{"formula": "Si(111) covered with hydrogen except at the reacting site", "case": "band of the symmetric Ge-H stretch of GeH3 bonded to Si (one mode per cell) at the reacting site after the step GeH4(g) → GeH3* + H* (at two neighbouring top atoms (bare Si and bare Si)), 1.2 nm² supercell", "xc": "rev-vdW-DF2", "remark": "not checked against measurements; the product may have lower forms", "infrared intensity (per cell, field normal to the surface) [km/mol]": 29}
{"formula": "β-Si3N4(0001) (NH2: 6.0 nm⁻², NH: 6.0 nm⁻²)", "case": "band of the N-H stretch of hydrogen-bonded NH2 bonded to Hf and Si (one mode per cell) at the reacting site after the step N-H* + Hf(OMe)4 → N-Hf(OMe)3* + MeOH, 1.5 nm² supercell", "xc": "GGA-PBEsol", "remark": "not checked against measurements; the product may have lower forms", "infrared intensity (per cell, field normal to the surface) [km/mol]": 46}
{"formula": "hydroxylated α-cristobalite SiO2(101) (single silanols, 4.9 OH/nm²)", "case": "band of the O-H stretch of hydrogen-bonded OH bonded to Si (the lower in wavenumber of 2 such; one mode per cell) at the reacting site after the step O-H* + Mo(NtBu)2(NMe2)2 → O-Mo(NtBu)2(NMe2)* + HNMe2, 1.6 nm² supercell", "xc": "r2SCAN+rVV10", "remark": "not checked against measurements; the product may have lower forms", "infrared intensity (per cell, field normal to the surface) [km/mol]": 400}
{"formula": "hydroxylated α-Al2O3(1-102) surface with 4.1 terminal and 4.1 bridging OH groups per nm²", "case": "band of the bend of OH bonded to three Al (the lower in wavenumber of 2 such; 5 modes per cell), 1.2 nm² supercell", "xc": "GGA-PBEsol", "remark": "not checked against measurements", "infrared intensity (per cell, field normal to the surface) [km/mol]": 42}
{"formula": "Ge(100)-(2×1), with one H on each dimer atom", "case": "band of the bend of GeH bonded to three Ge (2 modes per cell) at the reacting site after the step Ge-H* + HfCl4 → Ge-HfCl3* + HCl, 1.3 nm² cell", "xc": "r2SCAN+rVV10", "remark": "not checked against measurements; this method's intensities are noisy on Si and Ge, and weak ones by twofold or more; the product may have lower forms", "infrared intensity (per cell, field normal to the surface) [km/mol]": 1.2}
{"formula": "HfO2(-111) (monoclinic, hydroxylated, terminal OH 2.3/nm², bridging OH 2.3/nm²)", "case": "band of the bend of OH bonded to two Hf (mixed with the skeletal bend at OH bonded to two Hf; symmetric Hf-O stretch of OH bonded to two Hf; the 5th highest in wavenumber of 5 such; 2 modes per cell) at the reacting site before the step O-H* + O-HfCl3* → (O)2HfCl2* + HCl (earlier: HfCl4 binds at O-H and loses Cl as HCl), 1.3 nm² supercell", "xc": "GGA-PBEsol", "remark": "not checked against measurements; less sure, as it couples to atoms that were held", "infrared intensity (per cell, field normal to the surface) [km/mol]": 31}
{"formula": "bare AlN(10-10)", "case": "band of the C-H stretch of CH3 bonded to Al and Si (one mode per cell) at the reacting site after the step SiMe3(NMe2) → SiMe3* + NMe2*, 0.9 nm² supercell", "xc": "r2SCAN+rVV10", "remark": "not checked against measurements; the product may have lower forms", "infrared intensity (per cell, field normal to the surface) [km/mol]": 0.2}